Calculated properties

Compound; Case; Functional; Remark; Result
SiCl3OH* → SiCl3* + OH* on hex. MoSi2(10-11) (Si-term.); -; optB88-vdW//rev-vdW-DF2; not checked against measurements; ΔE of reaction with adsorbates at infinite separation -0.37 eV
Ru(acac)3* → Ru(CH3C(O)CHC(CH2)O)(acac)2* + H* on Ru(10-11); acac: acetylacetonate; r2SCAN+rVV10//rev-vdW-DF2; "this method puts whole depositions too far uphill; close to its periodic image, so may depend on the cell's size"; ΔE of reaction with adsorbates at infinite separation -0.75 eV
the reaction Al(CH3)3* + RhCl(CO)2* → Al(CH3)3Cl* + Rh(CO)2* on Al/Rh-terminated RhAl(110); -; rev-vdW-DF2; "this method puts whole depositions too far uphill; a pose with a barely broken bond is lower"; ΔE of reaction with adsorbates at infinite separation -0.23 eV
the reaction Mo(C2H4)Cl3* → MoCl3* + C2H4* on Mo(110); -; r2SCAN+rVV10//rev-vdW-DF2; this method puts whole depositions too far uphill; ΔE of reaction with adsorbates at infinite separation 0.49 eV
reaction Co(CO)* → Co* + CO* on Si-terminated CoSi2(111) precovered with 16.1 Si per nm²; 1.12 nm² cell; RPBE//rev-vdW-DF2; this method puts whole depositions too far uphill; ΔE of reaction with adsorbates at infinite separation 1.87 eV
reaction H2O* + O* → 2 OH* on Mo/N-terminated β-Mo2N(001); -; optB88-vdW//rev-vdW-DF2; not checked against measurements; ΔE of reaction with adsorbates at infinite separation -0.32 eV
amorphous HfO2 with 6.7 OH/nm²; "reaction EtSH → SEt* + H* (by S-H scission; EtSH = ethanethiol), 1.19 nm² cell"; ωB97M-V//r2SCAN+rVV10; "not checked against measurements; one patch of a glass that a learned potential made; other bonds change too"; ΔE_r for forming the adsorbed products from the non-interacting reactants, with the surface annealed -0.87 eV
Si(111) capped by a monolayer of H, one on each topmost Si; etch step (*Si)Ge(OH)3 → *Si(OH) + Ge(OH)2(g) (Ge(OH)2 leaving), 1.15 nm² cell; ωB97M-V//r2SCAN+rVV10; r2SCAN+rVV10 missed its lab check on desorption; "reaction energy including product desorption 0.36 eV; reaction energy of the product desorption step 0.44 eV"
methylated amorphous SiO2 with 2.8 Si-CH3/nm² and 1.4 OH/nm² (model of SiOCH); reaction O-H* + Ru(PhEt)(Et-chd) → O-Ru(Et-chd)(PhEt·H)* (Ru(PhEt)(Et-chd) = (1-ethyl-1,4-cyclohexadiene)(ethylbenzene)ruthenium), 1.45 nm² cell; rev-vdW-DF2//r2SCAN+rVV10; "not checked against measurements; one patch of a glass that a learned potential made; the slab may have a lower form"; final-state energy with products adsorbed, relative to reactants at infinite separation -0.24 eV
reaction Sc(acac)* → Sc(CH3C(O)CHC(CH2)O)* + H* on Al/Sc-terminated Al3Sc(111); acac: acetylacetonate; RPBE//rev-vdW-DF2; this method puts whole depositions too far uphill; ΔE of reaction with adsorbates at infinite separation 0.51 eV
amorphous Si3N4 with surface densities of 4.3 NH2 and 4.3 NH per nm²; "reaction [C2H2N3]* + HfCp(NMe2)3 → NMe2* + [C2H2N3]Hf(C5H5)(NMe2)2 (HfCp(NMe2)3 = (cyclopentadienyl)tris(dimethylamido)hafnium) at a full inhibitor layer of 1,2,4-triazole (bound by triazole + NH2* → C2H2N3* + NH3; 3.4 per nm²), less one molecule per cell,, 1.16 nm² cell"; rev-vdW-DF2//r2SCAN+rVV10; "not checked against measurements; its edge-sharing tetrahedra may be unusually reactive; one patch of a glass that a learned potential made; the slab has a lower form"; "final-state energy with products adsorbed, relative to reactants at infinite separation -1.21 eV; reaction energy including product desorption, relative to the separated reactants -0.72 eV"
reaction Co(EtCp)* → Co(cyclo[C(CHCH3)CHCHCHCH])* + H* on Al/Co-terminated CoAl(110); -; optB88-vdW//rev-vdW-DF2; "this method puts whole depositions too far uphill; the program warned about an electronic state"; ΔE of reaction with adsorbates at infinite separation 0.00 eV